At the PBEsol ΔSCF on HSE06 geometries level, a Si atom (bonded to 4 Si at 2.35 to 2.56 Å; 3.5 Å from the defect's centre; 7.6 Å into the Si from the interface) at a Si vacancy (charge 0; 7.7 Å into the Si from the interface) in a stack of SiO2 on Si(001) under 1.5% biaxial compression (remark: atoms' shifts narrowly missed their lab check; one small model of the interface; the frozen core made Si's shifts 12% too large in test molecules) shows a change in the same atom's Si 2p binding energy on introducing the defect of 0.13 eV, an initial-state term of ΔE_B(Si 2p) relative to the same atom in the defect-free model of 0.31 eV and a final-state relaxation contribution to the Si 2p BE shift vs. the same atom with no defect of -0.18 eV.
According to PBEsol ΔSCF on HSE06 geometries, a Si atom (bonded to 4 C at 1.81 to 1.90 Å; bonded to the added C; 5.8 Å into the 4H-SiC from the interface at the Si face (0001) of 4H-SiC) at interstitial C (charge -2; 6.6 Å into the 4H-SiC from the interface at the Si face (0001) of 4H-SiC) in a stack of 4H-SiC with SiO2 films on its polar faces (remark: atoms' shifts narrowly missed their lab check; one small model of the interface; the frozen core made Si's shifts 12% too large in test molecules) has a change in the same atom's Si 2p binding energy on introducing the defect of -1.00 eV, an initial-state term of ΔE_B(Si 2p) relative to the same atom in the defect-free model of -0.94 eV and a final-state relaxation contribution to the Si 2p BE shift vs. the same atom with no defect of -0.06 eV.
At the r2SCAN ΔSCF level, the (Ga_As–Si_As) defect complex in zinc-blende GaAs (F-43m) (charge -1, atom: Si with 4 Ga at 2.38 to 2.45 Å, part of the defect) (remark: such values missed their lab check; one k-point can split like atoms by about 0.3 eV; the frozen core may make Si's shifts 10 to 20% too large) shows a Si 2p core-level binding energy shift relative to substitutional Si on the Ga site in charge state +1 of -2.67 eV, a Si 2p BE shift due to initial-state effects, relative to the Si-on-Ga defect at q = +1 of -2.49 eV and a final-state contribution to the Si 2p core-level shift relative to Si on the Ga site in charge state +1 of -0.18 eV.
According to PBEsol ΔSCF on HSE06 geometries, a Si atom (bonded to 1 P at 2.29 Å and 3 Si at 2.32 to 2.34 Å; bonded to the added P; 2.3 Å into the Si from the interface) at a Si dangling bond (backed by three Si, a model of the Pb1 centre) with P in place of the Si (charge 0; 0.9 Å into the Si from the interface) in a stack of Si4O5N2-covered Si(001) (remark: atoms' shifts narrowly missed their lab check; one small model of the interface; the frozen core made Si's shifts 12% too large in test molecules) has a Si 2p core-level binding-energy shift ΔE_B from the average peak position inside the pristine silicon of 0.00 eV, a ΔE_init(Si 2p) relative to the mean binding energy inside the defect-free Si of -0.12 eV and a Si 2p XPS shift, screening part (ref. average peak position inside defect-free silicon) of 0.12 eV.
According to PBEsol ΔSCF on HSE06 geometries, a Si atom (bonded to 1 O at 1.66 Å, 2 Ge at 2.35 to 2.36 Å and 1 Si at 2.42 Å; bonded to the added O; 0.7 Å into the Si0.75Ge0.25 from the Si0.75Ge0.25/SiO2 interface at the channel's lower face) at a Si dangling bond (backed by two Ge and one Si) with added OH (charge 0; 0.3 Å into the amorphous SiO2 from the Si0.75Ge0.25/SiO2 interface at the channel's lower face) in a stack of HfO2/SiO2 bilayer on (001)-oriented Si0.75Ge0.25 epitaxially strained to the Si lattice (remark: atoms' shifts narrowly missed their lab check; one small model of the interface; the alloy is an ordered stand-in; the frozen core made Si's shifts 12% too large in test molecules) has a change in the same atom's Si 2p binding energy on introducing the defect of 0.74 eV, an initial-state term of ΔE_B(Si 2p) relative to the same atom in the defect-free model of 0.63 eV and a final-state relaxation contribution to the Si 2p BE shift vs. the same atom with no defect of 0.11 eV.
According to r2SCAN ΔSCF on HSE06 geometries, a Si atom (bonded to 3 O at 1.58 to 1.60 Å and 1 F at 1.68 Å; bonded to the added F; 2.0 Å into the amorphous SiO2 from the interface at the Ga face (0001) of GaN) at an O vacancy with added F (charge 0; spin moment 1 μB; 1.0 Å into the amorphous SiO2 from the interface at the Ga face (0001) of GaN) in a stack of SiO2 on the polar faces of GaN (remark: atoms' shifts narrowly missed their lab check; one small model of the interface; the mean of any spin-split line; the frozen core made Si's shifts 12% too large in test molecules) has a Si 2p core-level shift with respect to the mean binding energy in the interior of a-SiO2 without the defect of 0.21 eV.
At the r2SCAN ΔSCF on HSE06 geometries level, a Si atom (bonded to 1 F at 1.59 Å, 1 O at 1.63 Å and 2 Si at 2.32 to 2.33 Å; bonded to the added F; 0.6 Å into the Si from the Si/SiO2 interface at the channel's lower face) at a Si dangling bond (backed by two Si and one O) with added F (charge 0; at the Si/SiO2 interface at the channel's lower face) in a stack of model 2 of the HfO2/SiO2/Si(001) stack (remark: atoms' shifts narrowly missed their lab check; one small model of the interface; the frozen core made Si's shifts 12% too large in test molecules) shows a Si 2p core-level binding-energy shift ΔE_B from the average peak position inside the pristine silicon of 1.82 eV.
At the HSE06 ΔSCF level, a Si atom (bonded to 3 Si at 2.36 to 2.50 Å; 2.1 Å from the defect's centre; 8.2 Å into the Si from the other interface) at a Si vacancy (charge 0; 9.3 Å into the Si from the interface) in a stack of Si3N4-covered Si(001) (remark: atoms' shifts narrowly missed their lab check; one small model of the interface; the frozen core made Si's shifts 12% too large in test molecules) shows a change in the same atom's Si 2p binding energy on introducing the defect of 0.03 eV.
At the r2SCAN ΔSCF on HSE06 geometries level, a Si atom (bonded to 1 O at 1.66 Å, 1 Ge at 2.32 Å and 2 Si at 2.32 to 2.61 Å; 1.4 Å from the defect's centre; 0.9 Å into the Si0.5Ge0.5 from the interface) at an O vacancy (charge 0; 0.4 Å into the Si0.5Ge0.5 from the interface) in a stack of film of SiO2 on (001) Si0.5Ge0.5 fully strained to Si (remark: atoms' shifts narrowly missed their lab check; one small model of the interface; the alloy is an ordered stand-in; the frozen core made Si's shifts 12% too large in test molecules) shows a Si 2p XPS chemical shift relative to the average binding energy inside defect-free Si0.5Ge0.5 of 0.88 eV.
At the PBEsol ΔSCF on r2SCAN geometries level, a Si atom (bonded to 4 O at 1.58 to 1.69 Å; bonded to the added O; 2.8 Å into the amorphous SiO2 from the electrode's outer plane) at interstitial O (1.8 Å into the amorphous SiO2 from the electrode's outer plane) in a stack of amorphous SiO2 between TiN(001) electrodes with 1.7 more O per nm² (remark: atoms' shifts narrowly missed their lab check; one small model of the interface; the shift's zero is unsure by a few tenths of an eV; the frozen core made Si's shifts 12% too large in test molecules) shows a Si 2p binding energy minus its average over sites 3 to 5.5 Å from the metal in amorphous SiO2 without the defect of -0.60 eV, an initial-state part of the Si 2p XPS chemical shift, measured from the mean line position 3–5.5 Å away from the metal in amorphous SiO2 with the defect absent of -0.38 eV and a Si 2p final-state shift relative to the mean line of defect-free amorphous SiO2 between 3 and 5.5 Å from the metal of -0.22 eV.
According to HSE06 ΔSCF on r2SCAN geometries, the (O_C–H_i) defect complex in 4H-SiC (4H polytype, charge -1, on the C site with 4 Si at 1.89 Å, atom: Si with 1 H at 1.63 Å, 1 O at 1.70 Å and 3 C at 1.86 to 1.94 Å, 1.6 Å from the defect) (remark: such values missed their lab check; the frozen core may make Si's shifts 10 to 20% too large) has a ΔE_B(Si 2p) relative to the same site in the perfect lattice of 0.03 eV and a Si 2p core-level shift with respect to the site-averaged pristine bulk value of 0.05 eV.
At the PBEsol ΔSCF on HSE06 geometries level, a Si atom (bonded to 3 Si at 2.35 to 2.39 Å; 2.1 Å from the defect's centre; 0.7 Å into the Si0.5Ge0.5 from the interface) at a Si vacancy (charge -1; spin moment 1 μB; 2.1 Å into the Si0.5Ge0.5 from the interface) in a stack of Si0.5Ge0.5 biaxially strained to match the underlying Si(001) substrate (remark: atoms' shifts narrowly missed their lab check; one small model of the interface; the mean of any spin-split line; includes a move of the unpaired electrons, which photoemission may not show; the frozen core made Si's shifts 12% too large in test molecules) shows a change in the same atom's Si 2p binding energy on introducing the defect of -0.71 eV.